| Crystal | Case | Functional | Remark | Stable charge with the Fermi level at the VBM of amorphous In3GaZn2O8 [e] | Stable charge with the Fermi level at the CBM of amorphous In3GaZn2O8 [e] |
|---|---|---|---|---|---|
| Mg_In defect near the interface between amorphous HfO$_2$ and the amorphous In$_3$GaZn$_2$O$_8$ beneath it | 1.1 Å deep in the a-In$_3$GaZn$_2$O$_8$ layer measured from interface 2, bonded to 6 O | HSE | one site in one model; shallow levels aren't counted | 1 | -1 |